Calculated properties

Task: estimate the PET-OMat-S (machine-learned potential) result for SrPb2Bi [P4/mmm].
Answer: atomic volume 33 A^3/atom